* FeCl2(10-14) slab, reaction Fe* + 2 Cl* + H2(g) → Fe vacancy + FeHCl(g) + HCl(g) at a top Fe atom (originally bonded to 5 Cl), 1.50 nm² surface cell: rev-vdW-DF2//r2SCAN+rVV10 (remark: r2SCAN+rVV10 missed its lab check on which materials etch; includes a rearrangement of the surface; its electronic state is in doubt; the vacancy's form may be peculiar to r2SCAN+rVV10) overall reaction energy, normalized per atom removed 3.26 eV
* monoclinic HfO2, C_O, O site surrounded by 3 Hf atoms averaging 2.08 Å away, m_tot(q = +4) = 0 μB, m_tot(q = +3) = 1 μB, q = +4 not in its ground-state configuration: DD-r2SCAN (remark: it has rearranged away from the named sites; such values missed their lab check) emission bandwidth at 0 K for electron capture by a center of charge +4 0.56 eV
* gaseous SiCl2(NCMe), name: (acetonitrile)dichlorosilicon: binary-encounter-Bethe (BEB) theory on Hartree-Fock orbitals with an ωB97M-V threshold (remark: not checked against measurements) electron collisional ionisation rate coefficient in a Maxwellian plasma with kT_e = 2 eV 6.9e-16 m³/s, electron collisional ionisation rate coefficient in a Maxwellian plasma with kT_e = 3 eV 4.5e-15 m³/s, electron collisional ionisation rate coefficient in a Maxwellian plasma with kT_e = 5 eV 2.5e-14 m³/s, electron collisional ionisation rate coefficient in a Maxwellian plasma with kT_e = 10 eV 1.2e-13 m³/s
* S on W's site in free-standing monolayer WSSe (Janus 2H): HSE06 (remark: such values missed their lab check) (+/0) thermodynamic transition level above the valence band edge 0.22 eV, (+/0) thermodynamic transition level below the conduction band edge 2.02 eV, charge-state transition energy E(+1/0) on the absolute vacuum scale -5.59 eV, (0/-) thermodynamic transition level above the valence band edge 1.48 eV, (0/-) thermodynamic transition level below the conduction band edge 0.76 eV, charge-state transition energy E(0/-1) on the absolute vacuum scale -4.34 eV
* antiferroelectric orthorhombic (Pbca) Hf0.5Zr0.5O2 doped with nitrogen at 6.25% of the anion sites and compensated by vacancies at 3.12% of the oxygen sites, zero external stress, random alloy modelled by one Hf16Zr16O58N4 SQS: PBEsol (remark: not checked against measurements) shortest edge length of the pseudo-cubic unit cell 5.021 angstrom, intermediate pseudocubic lattice parameter 5.091 angstrom, longest edge of the pseudocubic cell 5.200 angstrom
* ZnInGaO4 (#160), vacancy on the O sublattice, 1×10^20 uncharged defects per cm³ at O positions with 1 Zn and 3 In in the first shell, ordered lattice at 300 K, within the RTA: HSE06 (partly with r2SCAN force constants) + T-matrix and Boltzmann transport (remark: the same calculation in r2SCAN missed its lab check; the real, disordered material conducts heat much less well; a lower structure may have been missed; this charge state may not be the stable one) frequency at which the cumulative κL reaches 50% of its total 1.4 THz, MFP at the 50% point of the phonon thermal conductivity accumulation function 140 nm
* SnF4(001) slab, top Sn atom (originally bonded to 6 F) carrying 1 HCOO (the surface has 1 F fewer), 1.65 nm² surface cell: r2SCAN+rVV10 Bader atomic charge of Sn 2.77 e, total ligand charge from Bader analysis -0.54 e, Δz(Sn), outward positive 0.08 angstrom, d_min(Sn–surface) 2.06 angstrom, number of bonds still linking the Sn atom to the surface 4
* gas-phase dissociative electron attachment e⁻ + NiCp(OH) → Ni(OH)⁻ + Cp: B2GP-PLYP-D3(BJ)//ωB97X-D3(BJ) (remark: not checked against measurements; a ground state's spin is unsure) thermochemical onset at 0 K 2.65 eV
* bare amorphous Al2O3, reaction HfCl4 → HfCl3* + Cl*, 1.11 nm² cell: optB88-vdW//r2SCAN+rVV10 (remark: not checked against measurements; one patch of a glass that a learned potential made) energy of the adsorbed products relative to the separated reactants -3.05 eV
* W(110) (clean surface), reaction C2H3O2* → CH3* + CO2 at a full inhibitor layer of acetic acid (bound by AcOH → C2H3O2* + ½ H2; 7.4 per nm²), 1.48 nm² supercell: rev-vdW-DF2//r2SCAN+rVV10 (remark: r2SCAN+rVV10 missed its lab check on layers' densities and losses; a higher saddle may lie on the way) Ea 3.22 eV
* diamond cubic Si, C_Si–V_Si center, overall spin moment 1 μB when the defect charge is -1, 0 μB when it is -2: DD-r2SCAN (remark: the spin is unsure) (-/2-) thermodynamic transition level above the valence band edge 1.03 eV, (-/2-) thermodynamic transition level below the conduction band edge 0.11 eV
* bare Ir(111), adsorbed atomic H, coverage 0.98 per nm²: r2SCAN on r2SCAN+rVV10 geometries surface work function in the presence of the adsorbate 5.54 eV